[PET-OMat-S (machine-learned potential)] Ag3Cu3Sn2 (space group Amm2, #38), under biaxial strain of -1.6% in the (001) plane: volume per atom = 17.1 Å^3/atom
[GGA-PBEsol] CuKO (space group P63/mmc, #194): lattice constant a = 3.478 angstrom, lattice constant c = 8.755 angstrom, volumetric mass density = 4.295 g/cc, average nearest-neighbor distance ⟨d_NN⟩ = 2.329 angstrom; vs lab value: CuKO (KAgO type, I-4m2): density = 3.32 g/cm³ (X-ray density)
[PET-OMat-S (machine-learned potential)] Ba2CuTe3 (space group P-6) (remark: without LO-TO splitting): maximum zone-center phonon frequency (no LO-TO splitting) = 214 cm^-1
[GGA-PBEsol] FeMnNi2 (space group Imm2, #44), under biaxial strain of +1.5% in the (001) plane: volume per atom = 10.8 Å^3/atom
[GGA-PBE] N2O2VY2 (space group P-6m2, #187), 2.5 GPa: lattice constant a = 3.313 angstrom, lattice constant c = 9.516 angstrom, volumetric mass density = 5.302 g/cc, average nearest-neighbor distance ⟨d_NN⟩ = 2.120 angstrom
[PET-MAD-S 1.6+D3(BJ) (machine-learned potential)] AlF4K (space group I-4m2, #119) (remark: without LO-TO splitting): maximum zone-center phonon frequency (no LO-TO splitting) = 790 cm^-1
[GGA-PBEsol] Al5As3GaP3 (space group P3m1, #156): B_0 = 79 GPa
[rVV10] Ge2BiSbSe5 (space group R3m): ΔE_f = -0.27 eV atom⁻¹
[r²SCAN] Ti2SiO6 (space group C2), -3% uniaxial strain along [001]: computed band gap E_g = 4.21 eV
[HSE03] Cl2Co, ultrathin sheet, uniaxial ε = -1.5% along the shortest lattice translation: computed band gap E_g = 3.56 eV
[GGA-PBE] In8S6SeTe (space group Cm, #8), under biaxial strain of -1.5% in the (010) plane: lattice constant a = 9.902 angstrom, unit-cell edge length b = 8.201 angstrom, lattice constant c = 11.69 angstrom, volumetric mass density = 5.044 g/cc, average nearest-neighbor distance ⟨d_NN⟩ = 2.567 angstrom, shortest bond length from Se to its first coordination sphere = 2.653 angstrom
[r²SCAN] NaLiY2S4 (space group P1), Cm order: volumetric mass density = 3.256 g/cc, average nearest-neighbor distance ⟨d_NN⟩ = 2.680 angstrom
[LDA] rhombohedral Ba2BiO6Ta, under biaxial strain of +1% in the (0001) plane: strain energy per atom = 2.455 meV per atom, mean biaxial stress (tension positive) = 2.555 GPa
[GGA-PBEsol] HfN4Si2 (space group Imma, #74), same cell size and shape as GeSi2N4: computed E_g (direct) = 0.441 eV
[PET-OMat-S (machine-learned potential)] pyrite-type RuTe2, under biaxial strain of +2% in the (001) plane: lowest Γ-point phonon frequency excluding acoustic modes (imaginary reported as negative) = 88.28 cm^-1
[GGA-PBE] TiSi2C3 (space group P3m1) (remark: doubtful: it includes the strain energy of another functional's geometry): ΔE_f = -0.17 eV atom⁻¹